Computed values

AlBAs2 [P-4m2] by PBEsol -> reciprocal of the direction-averaged inverse hole effective mass 0.216 m_0, Voigt–Reuss–Hill shear modulus 61.95 GPa, isotropic Young's modulus in the Voigt–Reuss–Hill (VRH) scheme 152.9 GPa, C11 186.4 GPa, C12 27.80 GPa
Rb3AgCl4 [Pm-3m] by LDA (remark: doubtful) -> reciprocal of the direction-averaged inverse hole effective mass 0.986 m_0